First-principles data

When TaTiB₂ (P4/mmm) is calculated with PBE, the calculated band gap is 0.00 eV.